Simulation summary

[rev-vdW-DF2] ordered Hf0.5Zr0.5N (001) surface (#59), 16.5 Å slab: N(E) within ~0.2 eV of E_F = 0.332 states/eV per atom
[DFT (PBE)] face-centered cubic ruthenium metal, substitutional Ni impurity (NiRu), 1 out of 27: ΔE_sub = 0.15 eV
[DFT-LDA] CuNbZrLi (010) surface (#25), 6.5 Å slab: vacuum work function = 3.70 eV
[r2SCAN meta-GGA] HfTiN2 (P4/mmm), (110) surface, 6.5 Å film (remark: doubtful: it includes the strain energy of another functional's geometry): surface formation energy = 1.51 J m⁻²
[HSE06@PBE] ordered Hf0.5Zr0.5O2 (010) surface (#59), 5.4 Å slab: CBM depth below vacuum = 1.66 eV
[MACE-MPA-0 (machine-learned potential)] Sn2CuCo (#164): E_f = -0.03 eV per atom
[PET-MAD-S 1.6+D3(BJ) (machine-learned potential)] Ga2SeS (P3m1): atomic volume = 22.8 Å3/atom
[RPBE] TiVMo2O8 (P-1) (remark: doubtful: it includes the strain energy of another functional's geometry): E_f = -2.04 eV per atom
[DFT (PBE)] B1 hafnium mononitride (001) surface, 6.8 Å slab: calculated band gap E_g = 0.00 eV; vs experiment: bulk HfN (Fm-3m): band gap 0 eV (a metal, no gap)
[HSE06@PBE] Sb4Te5Se, sheet: calculated band gap E_g = 1.21 eV
[DFT (PBE)] ScInAl2N4 (R-3m), (11-20) surface, 6.2 Å film: valence band maximum below the vacuum level = 4.53 eV
[AM05] zinc metasilicate (#12), neutral missing Si atom (VSi), simulation box of 30 atoms: total magnetic moment per cell = 4 μ_B, largest atomic spin magnetic moment = 0.537 μ_B
[MACE-MPA-0 (machine-learned potential)] Ga2InAlSb4 (#6): bulk modulus = 48 GPa
[DFT (PBEsol)] TaMoCo2 (Cmmm), Pd substituting for Co, 6.25% Pd: cell length a = 5.354 Å, unit-cell parameter b = 7.310 Å, length of lattice vector c = 2.698 Å, doped-site bond distance d_avg, averaged over the 12 nearest neighbours = 2.697 Å, atomic volume change ΔΩ/Ω_0 = 1.131 %
[DFT (PBE)] ZnGeS3 (#161): E_f = -0.27 eV per atom
[PBE0@PBE] chalcopyrite LiGaTe2 (I-42d), Ge substituting for Ga, 1 in 10 (remark: doubtful): calculated widest band gap in the vicinity of the Fermi level = 1.242 eV; vs experiment: undoped LiGaTe2 (chalcopyrite, I-42d): band gap 2.31 eV
[DFT (PBEsol)] calcium metal, (110) film, around 14 angstroms thick, outermost calcium swapped out for magnesium: N(E) within ~0.2 eV of E_F = 1.080 states/eV per atom
[DFT (PBEsol)] hcp cobalt metal (0001) surface (#194), 5.9 Å slab: mean nearest-neighbour (NN) spacing = 2.414 Å, slab thickness between the outermost nuclei = 3.909 Å, minimum interatomic distance = 2.414 Å
[DFT (PBE)] GaIn2ScO6 (#187): E_f = -2.10 eV per atom
[DFT (PBE)] Mg3Zn2O5 (I4/mmm), (110) surface, 4.2 Å film (remark: doubtful: it includes the strain energy of another functional's geometry): surface formation energy = 0.68 J m⁻²
[DFT (PBEsol)] CaSr3HF7 (#38), neutral missing F atom (VF) (site 4 of 5), pure-element reservoirs, 24-atom supercell: energy of formation = 6.45 eV
[GLLB-SC] CdZn5TeS2Se3 (Cm): calculated band gap E_g = 1.59 eV
[DFT (PBEsol)] scheelite-type yttrium vanadate (remark: doubtful: it includes the strain energy of another functional's geometry): E_f = -3.03 eV per atom
[DFT (PBEsol)] zinc telluride (#181): calculated E_g^dir = 0.478 eV; vs experiment: ZnTe (sphalerite, F-43m): band gap 2.25 eV (at Γ)